CdPbOCl2 [P21/c, No. 14], neutral Cd-on-Pb antisite defect, 40-atom cell / HSE06 / calculated widest gap in the density of states around EF 3.973 eV / calculated E_LUMO − E_HOMO 3.973 eV
SnMgP, (100) film, about 9 Å thick (on the ordered crystal's own axes), with In for the outermost Mg / PBEsol / work function 4.32 eV
Ti3TaIn2C2 [P3m1], (11-20) surface, 7.8 Å film / PBEsol / average DOS within approximately ±0.2 eV of the Fermi level 0.716 states/eV per atom
Mg6SrGe2 [P4/mmm, No. 123], Zn dopant on a Ge site, 1 in 8 / r²SCAN / average DOS within approximately ±0.4 eV of the Fermi level 0.302 states/eV per atom
VWNb3C5 [R3m, No. 160] / r²SCAN / unit-cell edge length a 3.115 angstrom / lattice parameter c 37.90 angstrom
AuKRbAs [Ama2, No. 40], (110) surface plane, 4.9 Å film / HSE06 (remark: doubtful: it includes the strain energy of another functional's geometry) / surface energy per unit area 0.39 J m-2
Sn3Pd2 [P63/mmc, No. 194] / r²SCAN+SOC / average DOS within approximately ±0.4 eV of the Fermi level 0.321 states/eV per atom
Sn5Ge2Si5 [Pm, No. 6], Pb dopant on a Sn site (next to 1 Ge and 3 Sn), 1 in 10 / BEEF-vdW / average DOS within approximately ±0.4 eV of the Fermi level 0.130 states/eV per atom